First-principles data

| Formula | Space group | Case | Theory | Result |
|---|---|---|---|---|
| tetragonal HfO2 (hafnium oxide) | #141 | same cell size and shape as TiO2 | PBEsol | average distance from each atom to its closest neighbor 1.923 Å; mean Hf-site bond distance (CN = 6) 1.955 Å |
| tetragonal Sr2TiRuO6 | #87 | +1% (100) biaxial strain, out-of-plane dimension fixed | PBE | average distance from each atom to its closest neighbor 2.135 Å; minimum first-shell coordination distance d_min of Sr 2.766 Å; longest Sr–neighbour distance in the first coordination sphere 2.850 Å |
| tetragonal TaHfC2 | #123 | same cell size and shape as TaNbC2 | PBEsol | average distance from each atom to its closest neighbor 2.223 Å; mean Hf-site bond distance (CN = 6) 2.223 Å |
| Heusler Ni2MnSn | Fm-3m | -2.25% biaxial strain in the (111) plane, other dimensions held | PBEsol | average distance from each atom to its closest neighbor 2.527 Å; minimum first-shell coordination distance d_min of Mn 2.524 Å; longest Mn–neighbour distance in the first coordination sphere 2.600 Å |
| trigonal Ga2TeSe | #164 | uniaxial ε_[1-100] = +1.5%, ε⊥ = 0 | PBE+D3(BJ) | average distance from each atom to its closest neighbor 2.521 Å; minimum first-shell coordination distance d_min of Se 2.533 Å; longest Se–neighbour distance in the first coordination sphere 2.545 Å |
| hexagonal PdPtSi | #189 | same cell size and shape as PdNiSi | PBE | average distance from each atom to its closest neighbor 2.358 Å; mean Pt-site bond distance (CN = 4) 2.343 Å |
| cubic LiPt7 | #225 | uniaxial ε_[110] = +1.6%, ε⊥ = 0 | r2SCAN | average distance from each atom to its closest neighbor 2.758 Å; minimum first-shell coordination distance d_min of Li 2.758 Å; longest Li–neighbour distance in the first coordination sphere 2.802 Å |
| tetragonal CdSnSe2 | #115 | same cell size and shape as CdZnSe2 | PBEsol | average distance from each atom to its closest neighbor 2.497 Å; mean Sn-site bond distance (CN = 4) 2.629 Å |
| hexagonal TiW3C2 | #194 | same cell size and shape as HfW3C2 | PBEsol | average distance from each atom to its closest neighbor 2.280 Å; mean Ti-site bond distance (CN = 12) 3.011 Å |
| rhombohedral Ti5Al2C3 | #166 | uniaxial ε_[0001] = +1%, ε⊥ = 0 | PBE | average distance from each atom to its closest neighbor 2.269 Å; minimum first-shell coordination distance d_min of C 2.078 Å; longest C–neighbour distance in the first coordination sphere 2.201 Å |
| cubic Al3In | #221 | +1.5% (111) biaxial strain, out-of-plane dimension fixed | PBE | average distance from each atom to its closest neighbor 3.022 Å; minimum first-shell coordination distance d_min of In 3.022 Å; longest In–neighbour distance in the first coordination sphere 3.052 Å |
| ZrSi3O8 | P3m1 | on the lattice of TiSi3O8 | PBEsol | average distance from each atom to its closest neighbor 1.609 Å; mean Zr-site bond distance (CN = 4) 1.877 Å |
| orthorhombic Cu2FeSnS4 (CFTS) | #42 | sheared by +1.12% between the [010] and [100] axes | PBEsol | average distance from each atom to its closest neighbor 2.276 Å; minimum first-shell coordination distance d_min of Sn 2.484 Å; longest Sn–neighbour distance in the first coordination sphere 2.486 Å |
| tetragonal Sc2PCl3 | #123 | uniaxial ε_[110] = +3%, ε⊥ = 0 | PBEsol | average distance from each atom to its closest neighbor 2.518 Å; minimum first-shell coordination distance d_min of Cl 2.468 Å; longest Cl–neighbour distance in the first coordination sphere 2.616 Å |
| rhombohedral NaAuBr2 | #166 | same cell size and shape as AgAuBr2 | r2SCAN | average distance from each atom to its closest neighbor 2.875 Å; mean Na-site bond distance (CN = 6) 2.910 Å |
| SnSb2Te4 | - | 2D sheet, -0.8% equibiaxial in-plane strain | PBE | average distance from each atom to its closest neighbor 3.070 Å; thickness between the outermost atoms 11.22 Å; minimum first-shell coordination distance d_min of Te 3.006 Å; longest Te–neighbour distance in the first coordination sphere 3.201 Å |
| SnMoS4 | - | 2D sheet, +1% equibiaxial in-plane strain | PBE | average distance from each atom to its closest neighbor 2.462 Å; thickness between the outermost atoms 3.133 Å; minimum first-shell coordination distance d_min of Mo 2.404 Å; longest Mo–neighbour distance in the first coordination sphere 2.446 Å |
| orthorhombic CaCdAsI | #25 | same cell size and shape as CaMgAsI | PBE | average distance from each atom to its closest neighbor 2.745 Å; mean Cd-site bond distance (CN = 2) 2.544 Å |
| tetragonal PbAl2ZrSe6 | #121 | same cell size and shape as BaAl2ZrSe6 | PBE | average distance from each atom to its closest neighbor 2.656 Å; mean Pb-site bond distance (CN = 12) 3.543 Å |
| Al3Ti3C4 | P3m1 | on the lattice of Hf3Ti3C4 | PBEsol | average distance from each atom to its closest neighbor 2.093 Å; average distance from the Al site to its first coordination shell 2.157 Å |
| trigonal KZnLaH6 | #156 | sheared by +1.5% between the [0001] and [1-100] axes | PBEsol | average distance from each atom to its closest neighbor 1.960 Å; minimum first-shell coordination distance d_min of H 1.784 Å; longest H–neighbour distance in the first coordination sphere 1.845 Å |
| trigonal In4Se3S | #156 | +2.4% (0001) biaxial strain, out-of-plane dimension fixed | PBE+D3(BJ) | average distance from each atom to its closest neighbor 2.656 Å; minimum first-shell coordination distance d_min of Se 2.676 Å; longest Se–neighbour distance in the first coordination sphere 2.679 Å |
| SnSi3 | R3m | +1.5% uniaxial strain along [11-20], other dimensions held | PBEsol | average distance from each atom to its closest neighbor 2.417 Å; minimum first-shell coordination distance d_min of Si 2.348 Å; longest Si–neighbour distance in the first coordination sphere 2.602 Å |
| BaCaTi2O6 | I-42m | +3.6% biaxial strain in the (100) plane, other dimensions held | PBEsol | average distance from each atom to its closest neighbor 2.131 Å; minimum first-shell coordination distance d_min of O 1.984 Å; longest O–neighbour distance in the first coordination sphere 2.040 Å |